formula & system & method & remark & activation barrier (largest rise from a minimum to a saddle) [eV] & reverse barrier (from the adsorbed products) [eV] & overall barrier (largest rise from any state to a later one, desorption included) [eV] \\
\hline
a-SiO₂ (4.1 OH/nm²) & reaction O-H* + O-Y(OH)2* → (O)2Y(OH)* + H2O (condensation; following O-H* + YCp3 → O-Y(C5H5)2* + CpH and then O-Y(C5H5)2* + H2O → O-Y(C5H5)(OH)* + CpH and then O-Y(C5H5)(OH)* + H2O → O-Y(OH)2* + CpH; the grafted Y is bonded to two O and one OH of the surface), lateral cell size 1.45 nm² & RPBE//r²SCAN+rVV10 & not checked against measurements; a surface group had already gained or lost an atom, unlike in the equation; may be largely strain; one patch of a glass that a learned potential made; the starting fragment isn't quite the equation's & 0.30 & 0.22 & 0.67 \\